Computed values

tetragonal SrRhAg$_{2}$F$_{8}$ [I$\bar{4}$m2, no. 119], under 4 GPa
functional: r²SCAN
relative volume change: -3.955 %

rhombohedral Nb$_{3}$Mo$_{2}$Cu$_{2}$ [R3m, no. 160], under 3 GPa
functional: r²SCAN
relative volume change: -1.645 %

body-centered cubic sulfur hexafluoride, under 6 GPa
functional: HSE06+D3
remark: doubtful: two programs disagree under rev-vdW-DF2
relative volume change: -18.66 %

rhombohedral Ti$_{2}$Ag$_{5}$ [R$\bar{3}$m, no. 166], under 6 GPa
functional: r²SCAN
relative volume change: -4.880 %

trigonal PbGe$_{14}$Si [P3m1, no. 156], under 1 GPa
functional: r²SCAN
relative volume change: -1.424 %

Ti3C2Si [P63/mmc], at 1.5 GPa
functional: r²SCAN
relative volume change: -0.756 %

tetragonal MgGa$_{2}$Te$_{4}$ [I422, no. 97], under 4 GPa
functional: r²SCAN
relative volume change: -9.573 %

Al5Ga2P6As [R3m], at 2 GPa
functional: HSE
relative volume change: -2.151 %

tetragonal diiron carbide (Fe$_{2}$C) [I4/mcm, no. 140], under 8 GPa
functional: GGA-PBEsol
relative volume change: -2.764 %

trigonal CoNiCuAl$_{2}$ [P3m1, no. 156], under 3 GPa
functional: r²SCAN
relative volume change: -1.892 %

PbPr₂Sc₂O₇ [I4/mmm, tetragonal], at 4 GPa
functional: GGA-PBEsol
relative volume change: -2.546 %

rhombohedral PdNi$_{5}$Te$_{6}$Se$_{2}$ [R3m, no. 160], under 1 GPa
functional: r²SCAN
relative volume change: -1.120 %

rhombohedral Y$_{4}$N$_{3}$ [R$\bar{3}$m, no. 166], under 4 GPa
functional: r²SCAN
relative volume change: -3.204 %

hexagonal Bi$_{2}$Si$_{3}$O$_{9}$ [P6$_{3}$/m, no. 176], under 4 GPa
functional: r²SCAN
relative volume change: -5.272 %

tetragonal carbon diselenide (CSe$_{2}$) [P4$_{2}$/mnm, no. 136], under 2 GPa
functional: HSE06+D3
relative volume change: -25.89 %

trigonal CsCdCoH$_{6}$ [P312, no. 149], under 6 GPa
functional: HSE
relative volume change: -13.34 %

tetragonal PbGeAs$_{2}$ [I$\bar{4}$2d, no. 122], under 1 GPa
functional: r²SCAN
relative volume change: -2.722 %

Zr4S5Se2Te [P3m1], at 6 GPa
functional: r²SCAN+D3(BJ)
relative volume change: -11.46 %

Sr2SnI6 [R-3m], at 2 GPa
functional: HSE06+D3
relative volume change: -12.68 %

rhombohedral Ta$_{3}$Nb$_{4}$C$_{2}$N$_{5}$ [R3m, no. 160], under 8 GPa
functional: r²SCAN
relative volume change: -2.393 %

trigonal ZrTi$_{4}$Se$_{10}$ [P$\bar{3}$m1, no. 164], under 3 GPa
functional: r²SCAN+D3(BJ)
relative volume change: -6.922 %

rhombohedral Zr$_{5}$N$_{4}$ [R$\bar{3}$m, no. 166], under 5 GPa
functional: r²SCAN
relative volume change: -2.207 %

tetragonal La$_{4}$BiS$_{7}$ [P$\bar{4}$m2, no. 115], under 3 GPa
functional: r²SCAN
relative volume change: -3.789 %

hexagonal VZnGa [P6$_{3}$/mmc, no. 194], under 3 GPa
functional: GGA-PBEsol
relative volume change: -2.060 %

rhombohedral Mg$_{4}$HgTe$_{5}$ [R$\bar{3}$m, no. 166], under 4 GPa
functional: r²SCAN
relative volume change: -6.598 %

rhombohedral La$_{2}$OSeF$_{2}$ [R$\bar{3}$m, no. 166], under 12 GPa
functional: r²SCAN
relative volume change: -9.389 %

rhombohedral La$_{2}$GeI$_{2}$ [R$\bar{3}$m, no. 166], under 6 GPa
functional: rev-vdW-DF2
relative volume change: -13.71 %

tetragonal VRh [P4/mmm, no. 123], under 12 GPa
functional: r²SCAN
relative volume change: -4.233 %

rhombohedral In$_{4}$Ga$_{3}$P$_{3}$As$_{4}$ [R3m, no. 160], under 6 GPa
functional: HSE
relative volume change: -7.439 %

rhombohedral Co$_{3}$Ni$_{2}$Cu$_{2}$ [R3m, no. 160], under 6 GPa
functional: r²SCAN
relative volume change: -2.830 %

Ti5WMn4 [P4/mmm], at 4 GPa
functional: r²SCAN
relative volume change: -1.990 %

In5Ga3Se7S [P3m1], at 0.5 GPa
functional: HSE06+D3
relative volume change: -2.088 %